Simulation summary

Crystal  Symmetry  System  Method  Remark  γ<sub>surf</sub> [J/m²]
Ga<sub>15</sub>Mo<sub>8</sub>SbO<sub>48</sub>  Fmm2, No. 42  (1 0 0) surface  r2SCAN  -  0.71
V<sub>3</sub>GaC  Cmcm, No. 63  (1 3 0) surface  r2SCAN+rVV10  -  2.50
MoZn<sub>5</sub>  Immm, No. 71  (1 0 0) surface  r2SCAN  -  1.57
inverse Heusler Fe<sub>2</sub>CoGa  -  (1 1 1) surface  r2SCAN  -  2.19
Ag<sub>2</sub>HgGeTe<sub>2</sub>S<sub>2</sub>  C2, No. 5  (1 0 0) surface  r2SCAN  -  0.22
Ta2N  P42/mnm  (101) surface  r2SCAN  perhaps lowered by a distortion  2.26
Ce<sub>3</sub>Ag<sub>4</sub>Sn<sub>4</sub>  Immm, No. 71  (1 2 1) surface  r2SCAN  -  0.90
CaRh<sub>3</sub>P<sub>2</sub>  C2/m, No. 12  (0 0 1) surface  r2SCAN  -  1.53
μ-phase Ta<sub>7</sub>Ni<sub>6</sub>  -  (0001) surface, spin-paired calculation  r2SCAN  -  2.60
Nd<sub>2</sub>MgNi<sub>2</sub>  P4/mbm, No. 127  (2 0 1) surface, spin-paired calculation  r2SCAN  -  1.04
ZnInAlS<sub>4</sub>  I-4, No. 82  (1 0 1) surface  r2SCAN+rVV10  may be polar  0.69
Ca<sub>2</sub>RhZn<sub>6</sub>  P-3m1, No. 164  (21-30) surface  r2SCAN  -  0.88
Ba<sub>3</sub>Zn<sub>5</sub>In<sub>2</sub>O<sub>11</sub>  F-43m, No. 216  (3 1 1) surface  r2SCAN  may be polar  1.24
Sm<sub>2</sub>ErGa<sub>2</sub>  P4/mbm, No. 127  (0 0 1) surface  r2SCAN  -  1.28
zinc-blende MgSe  F-43m  (110) surface  r2SCAN  -  0.54
Sc<sub>2</sub>NiSi<sub>3</sub>  Fmmm, No. 69  (1 0 2) surface, spin-paired calculation  r2SCAN  -  1.40